HSE predicts that Pt incorporated on the Si sublattice (PtSi) in zinc-blende Ge0.5Si0.5 has a distance from the Pt atom to its nearest neighbour, Ge (charge +1) of 2.43 Å, a displacement of the Pt atom from the lattice site (charge +1) of 0.04 Å, a distance from the Pt atom to its nearest neighbour, Ge (charge 0) of 2.38 Å, a displacement of the Pt atom from the lattice site (charge 0) of 0.20 Å, a distance from the Pt atom to its nearest neighbour, Ge (charge -1) of 2.38 Å and a displacement of the Pt atom from the lattice site (charge -1) of 0.19 Å.